SrCdO2 (R-3m); PBEsol; volume 14.7 Å³ per atom
HfScZn2 (Fm-3m); vdW-DF3-opt1; energy of formation -0.29 eV per atom
Tl2Ga2S2TeSe (Pm); PBEsol; elastic Debye temperature 187.1 K
ScNi2Ge2 (I4/mmm), on the lattice of ScNi2Si2; PBEsol (remark: without LO-TO splitting); top optical phonon 338 cm⁻¹
NaAuSnSe2 (P2/c); PBEsol (remark: without LO-TO splitting); top optical phonon 241 cm⁻¹
L12 TaRh3, +1.2% uniaxial strain along [001]; HISS+SOC (remark: without LO-TO splitting); top optical phonon 255 cm⁻¹
Al5P2Sb3 (I-4m2); PET-MAD-S 1.6 (machine-learned potential); elastic constant C44 45.38 GPa; Poisson's ratio (Hill average) 0.261; Vickers hardness (empirical estimate) 5.178 GPa; longitudinal speed of sound in a polycrystal 5.392 km/s; transverse speed of sound in a polycrystal 3.069 km/s; elastic Debye temperature 344.4 K
Ca4NAsTe (Cmcm); HSE06; calculated smallest direct gap 1.861 eV